DFT results

Within r2SCAN, Al8Mg3Sr3 (001) [Immm] is found to have a surface formation energy of 0.83 J/m^2.
W3TaN6 (11-24) [P6_3/mcm] was studied in r2SCAN, where its surface formation energy equals 2.29 J/m^2.
Within r2SCAN, Ga4CoTiGe (113) [P4/mmm] (non-spin-polarized) (remark: perhaps lowered by a distortion) is found to have a surface formation energy of 0.83 J/m^2.
Ca2LiAsSe (10-12) [P6_3/mmc] was studied in r²SCAN+rVV10 (remark: perhaps lowered by a distortion), where its surface formation energy equals 1.04 J/m^2.
CuNa2SbSe4 (100) [I-4] was studied in r2SCAN, where its surface formation energy equals 0.21 J/m^2.
PaTh2P4 (310) [I-42d] was studied in r2SCAN, where its surface formation energy equals 1.32 J/m^2.
Within r2SCAN, FeTiSb (112) [Pnma] is found to have a surface formation energy of 1.08 J/m^2.
Sr2Sb2O7 (331) [Fd-3m] was studied in r2SCAN, where its surface formation energy equals 1.37 J/m^2.